Computed values

* KTlTeSe4 (space group Cm, no. 8), biaxial ε∥ = +1.6%, (001) plane: optB88-vdW computed band gap 0.66 eV
* PdGe2 (space group Pnnm): DFT (LDA) computed band gap 0.00 eV
* InB3Sb2As2 (space group Amm2, no. 38): vdW-DF3-opt2 computed band gap 0.00 eV
* TiRuPdGa (space group I-4m2, no. 119): DFT-HSE06 computed band gap 0.00 eV